1. IrSi(001) slab in Pnma, orthorhombic, outer planes as cut: Ir/Ir/Si/Si at depths of 0.0/0.6/1.4/2.3 Å, axes: 5.6 × 3.3 × 6.3 Å: rev-vdW-DF2 (remark: not checked against measurements) surface energy per unit area (at mid-range chemical potentials) 3.00 J m⁻², surface energy per unit area (Si-poor limit) 2.67 J m⁻², surface energy per unit area (Si-rich limit) 3.33 J m⁻²
2. free-standing (01-11) film of 6 cation layers cut from hexagonal (P-3m1) La2O3, indexed with a = 3.9 Å, b = 3.9 Å, c = 6.1 Å, (2×1) slab, each surface with 3 adsorbed H2O per 55 Å²: r2SCAN+rVV10 (remark: this method missed its lab check) surface energy per unit area (mean of both faces, relative to the crystal and free H2O at 0 K) -0.33 J m⁻², adsorption energy per H2O relative to the bare film (negative if favorable) -1.432 eV
3. free-standing HfO2 slab (parent phase: tetragonal P42/nmc, orientation: (110), cation layers: 6), clean surfaces, relaxed under symmetry constraints at biaxial strain ε = +1.5%, indices of the 3.6 × 3.6 × 5.2 Å bulk cell: r2SCAN+rVV10 (remark: not checked against measurements; keeps its phase only while its symmetry is held) surface energy per unit area (mean of both faces, relative to the equally strained crystal) 2.38 J m⁻², E − E_bulk(monoclinic P21/c, unstrained) 811.2 meV per cation, E_rel with respect to the lowest minimum located for this film 202 meV per cation, absolute vacuum-level difference between the two surfaces 0.00 eV
4. PtAl2 in Fm-3m, (210) surface, outer planes as cut: Al2/Pt/Al2/Pt at depths of 0.0/0.7/1.3/2.0 Å: RPBE//rev-vdW-DF2 (remark: not checked against measurements) surface energy per unit area (at mid-range chemical potentials) 1.38 J m⁻²
5. Mo3Si(211) slab in Pm-3n, cubic, outer planes as cut: Mo2Si2/Mo2/Mo2/Mo2Si2 at depths of 0.0/0.5/1.5/2.0 Å: optB88-vdW//rev-vdW-DF2 (remark: not checked against measurements) surface energy per unit area (at mid-range chemical potentials) 2.92 J m⁻²
6. unsupported (100) nanosheet comprising 8 cationic layers of orthorhombic Pca21-Hf0.5Zr0.5O2, bare faces, alternately stacked Hf and Zr planes, polar direction parallel to c: PBEsol on r2SCAN+rVV10 geometries (remark: not checked against measurements) surface energy per unit area (mean of both faces) 1.55 J m⁻², energy difference E − E_m (m: bulk monoclinic P21/c phase) 363.6 meV per cation, polymorph energy of the bulk from which the slab was cut, measured from the monoclinic (P21/c) bulk 55.2 meV per cation, E_vac at the face with positive polarisation charge referenced to E_vac at the face with negative polarisation charge -0.27 eV
7. a free-standing (100) film of 3 cation layers cut from β (C2/m) Ga2O3, indexed on a 12.2 × 3.0 × 5.8 Å cell, bare: r2SCAN on r2SCAN+rVV10 geometries (remark: not checked against measurements) surface energy per unit area (mean of both faces) 0.93 J m⁻², energy relative to the bulk β (C2/m) phase 342.9 meV per cation, absolute vacuum-level difference between the two surfaces 2.07 eV
8. CuAl in C2/m, (110) surface, outer planes as cut: Al/Al/Al/Cu at depths of 0.0/0.5/0.9/1.4 Å, axes: 12.1 × 4.1 × 6.9 Å: rev-vdW-DF2 (remark: not checked against measurements; the surface reconstructs far from this termination) surface energy per unit area (at mid-range chemical potentials) 1.43 J m⁻², surface energy per unit area (Al-poor limit) 1.50 J m⁻², surface energy per unit area (Al-rich limit) 1.37 J m⁻²
9. a free-standing (001) film of 10 cation layers cut from rutile (P42/mnm) TiO2, at +2% biaxial strain, bare: r2SCAN+rVV10 (remark: not checked against measurements) surface energy per unit area (mean of both faces, relative to the equally strained crystal) 1.64 J m⁻², absolute vacuum-level difference between the two surfaces 0.03 eV
10. unsupported (111) nanosheet comprising 2 cationic layers of orthorhombic Pca21-ZrO2, polar axis [001], adsorbed species: OH⁻ (positive face) and H⁺ (negative face), 1 each per 46 Å²: HSE06 on r2SCAN+rVV10 geometries (remark: not checked against measurements) surface energy per unit area (mean of both faces, relative to the crystal and free H2O at 0 K) 0.91 J m⁻², ΔE vs. bulk m-phase (P21/c) and free H2O at 0 K 711.3 meV per cation, polymorph energy of the bulk from which the slab was cut, measured from the monoclinic (P21/c) bulk 62.7 meV per cation, reaction energy relative to the bare film per pair of charges added to the surfaces, with uptake of H2O (negative if favorable) -1.270 eV
11. isolated slab of 12 cation layers cleaved from bulk α-Al2O3 (corundum, R-3c) along the (10-10) plane, indexed in a 4.8 × 4.8 × 13.0 Å basis, double-sided H2O adsorption, 9 per side per 62 Å² cell: r2SCAN on r2SCAN+rVV10 geometries (remark: the same calculation in r2SCAN+rVV10 missed its lab check) surface energy per unit area (mean of both faces, relative to the crystal and free H2O at 0 K) -0.78 J m⁻², adsorption energy per H2O relative to the bare film (negative if favorable) -1.356 eV
12. VSi2(10-12) slab in P6222, hexagonal, outer planes as cut: VSi/V/VSi/Si at depths of 0.0/0.4/0.8/1.2 Å: r2SCAN+rVV10//rev-vdW-DF2 (remark: not checked against measurements) surface energy per unit area (at mid-range chemical potentials) 3.20 J m⁻²
13. free-standing GeO2 in the rutile structure (P42/mnm, (001) slab, thickness = 7 cation layers), clean slab: HSE06 on r2SCAN+rVV10 geometries (remark: not checked against measurements) surface energy per unit area (mean of both faces) 2.22 J m⁻², energy relative to bulk rutile (P42/mnm) 768.2 meV per cation, absolute vacuum-level difference between the two surfaces 0.00 eV
14. Rh(354) slab in Fm-3m, cubic, miscut from (111), without reconstruction: DFT-PBEsol (remark: not checked against measurements) surface energy per unit area 2.74 J m⁻²
15. ZrSi2(011) slab in Cmcm, orthorhombic, outer planes as cut: Si/Zr/Si2/Zr at depths of 0.0/0.2/0.7/1.2 Å, axes: 3.7 × 14.8 × 3.7 Å: RPBE//rev-vdW-DF2 (remark: not checked against measurements; the surface reconstructs far from this termination) surface energy per unit area 1.70 J m⁻²
16. WSi2, (2 1 -3) surface, C11b structure, unreconstructed, vicinal to (110): LDA on rescaled PBEsol geometries (remark: not checked against measurements) surface energy per unit area 2.87 J m⁻²
17. Al(465) slab in Fm-3m, cubic, miscut from (111), without reconstruction: LDA on rescaled PBEsol geometries (remark: not checked against measurements) surface energy per unit area 1.07 J m⁻² [expt.: Al (Fm-3m): mean surface energy = 1.1 J/m² (300 K, approximate)]
18. a free-standing (10-10) film of 6 cation layers cut from wurtzite (P63mc) ZnO, 2×1 cell, with 2 H2O taken up on each face per 34 Å² cell: PBEsol on r2SCAN+rVV10 geometries (remark: the same calculation in r2SCAN+rVV10 missed its lab check) surface energy per unit area (mean of both faces, relative to the crystal and free H2O at 0 K) -0.31 J m⁻², adsorption energy per H2O relative to the bare film (negative if favorable) -1.371 eV
19. TiN in Fm-3m, cubic, (7 -1 1) surface, miscut from (100), not reconstructed, second most favorable edge in PBEsol at the middle of the chemical potential range, most undercoordinated atom Ti with 3 neighbors, 0.5 N atoms per period short of the bulk-plus-terrace count: LDA on rescaled PBEsol geometries (remark: not checked against measurements) surface energy per unit area (chemical potentials midway between the pure elements' limits) 2.42 J m⁻²
20. TiAl3(211) slab in I4/mmm, tetragonal, outer planes as cut: Al/Al/Al/Ti at depths of 0.0/0.4/0.8/1.3 Å, axes: 3.8 × 3.8 × 8.6 Å: rev-vdW-DF2 (remark: not checked against measurements) surface energy per unit area (at mid-range chemical potentials) 1.71 J m⁻², surface energy per unit area (Al-poor limit) 1.80 J m⁻², surface energy per unit area (Al-rich limit) 1.61 J m⁻²
21. wurtzite GaN (10-10) slab model (space group P63mc, 7 cation layers, no substrate), clean slab: PBEsol on r2SCAN+rVV10 geometries (remark: not checked against measurements) surface energy per unit area (mean of both faces) 1.77 J m⁻², total energy with respect to the bulk wurtzite structure (space group P63mc) 261.0 meV per cation, absolute vacuum-level difference between the two surfaces 0.00 eV
22. RuAl in Pm-3m, (6 -1 1) surface, unreconstructed, vicinal to Al-ended (100), second lowest-energy edge termination in PBEsol at midway chemical potentials, whose least coordinated atom is Al with 4 neighbours, with 1 more Al atom per period than the crystal and its terraces would have: RPBE on rescaled PBEsol geometries (remark: not checked against measurements) surface energy per unit area (chemical potentials midway between the pure elements' limits) 1.61 J m⁻²
23. Al5W(10-12) slab in P6322, hexagonal, outer planes as cut: Al2/Al2/Al2/AlW at depths of 0.0/0.5/1.0/1.5 Å: optB88-vdW//rev-vdW-DF2 (remark: not checked against measurements) surface energy per unit area (at mid-range chemical potentials) 1.51 J m⁻²
24. CoSi2(311) slab in Fm-3m, cubic, outer planes as cut: Co/Si/Si/Co at depths of 0.0/0.4/1.2/1.6 Å: rev-vdW-DF2 (remark: not checked against measurements) surface energy per unit area (at mid-range chemical potentials) 2.55 J m⁻², surface energy per unit area (Si-poor limit) 2.49 J m⁻², surface energy per unit area (Si-rich limit) 2.61 J m⁻²